Computed values

Q: What does r²SCAN give for YRhGa [Pnma, no. 62]?
A: The yttrium 4d occupation number per atom is 2.0, the occupied Y 4d band center relative to the Fermi level is -2.43 eV, the rhodium 4d occupation number per atom is 8.4, the occupied Rh 4d band center relative to the Fermi level is -2.44 eV, the gallium 4s occupation number per atom is 1.1 and the occupied Ga 4s band center relative to the Fermi level is -6.77 eV.

Task: estimate the r²SCAN+rVV10 result for C10H5BrO3 [P-1, no. 2].
Answer: carbon 2p occupation number per atom 2.6, normalized first moment of the occupied C 2p projected density of states about the VBM -5.23 eV, hydrogen 1s occupation number per atom 0.7, normalized first moment of the occupied H 1s projected density of states about the VBM -6.05 eV, oxygen 2p occupation number per atom 4.3 and normalized first moment of the occupied O 2p projected density of states about the VBM -3.88 eV

Q: What does r²SCAN give for ordered Ba0.5Ca0.5In0.5Ga0.5 [F-43m, no. 216]?
A: The barium 5p occupation number per atom is 5.9, the occupied Ba 5p band center relative to the Fermi level is -13.61 eV, the indium 5s occupation number per atom is 1.6, the occupied In 5s band center relative to the Fermi level is -5.10 eV, the indium 5p occupation number per atom is 2.7 and the occupied In 5p band center relative to the Fermi level is -1.20 eV.

Task: estimate the r²SCAN+rVV10 result for Sr2CaInN [P4/mmm, no. 123].
Answer: indium 5s occupation number per atom 1.6, occupied In 5s band center relative to the Fermi level -4.99 eV, indium 5p occupation number per atom 3.1, occupied In 5p band center relative to the Fermi level -0.75 eV, nitrogen 2p occupation number per atom 4.9 and occupied N 2p band center relative to the Fermi level -1.23 eV

Task: estimate the r²SCAN result for MgCuAl [Imma, no. 74].
Answer: copper 3d occupation number per atom 9.8, occupied Cu 3d band center relative to the Fermi level -3.87 eV, aluminum 3p occupation number per atom 3.1 and occupied Al 3p band center relative to the Fermi level -3.70 eV

Task: estimate the r²SCAN+rVV10 result for C7H5AlCl2O2 [P-1, no. 2].
Answer: oxygen 2p occupation number per atom 4.8, normalized first moment of the occupied O 2p projected density of states about the VBM -4.60 eV, chlorine 3p occupation number per atom 5.5 and normalized first moment of the occupied Cl 3p projected density of states about the VBM -1.78 eV

Q: What does r²SCAN give for Pt2PdAl [P4/mbm, no. 127]?
A: The platinum 5d occupation number per atom is 9.0, the occupied Pt 5d band center relative to the Fermi level is -3.47 eV, the palladium 4d occupation number per atom is 9.3, the occupied Pd 4d band center relative to the Fermi level is -2.99 eV, the aluminum 3p occupation number per atom is 2.0 and the occupied Al 3p band center relative to the Fermi level is -4.62 eV.

Task: estimate the r²SCAN result for ordered Zn2In0.5Ga0.5 [F-43m, no. 216].
Answer: zinc 3d occupation number per atom 10, occupied Zn 3d band center relative to the Fermi level -8.06 eV, indium 5s occupation number per atom 1.5, occupied In 5s band center relative to the Fermi level -5.30 eV, indium 5p occupation number per atom 2.7 and occupied In 5p band center relative to the Fermi level -4.20 eV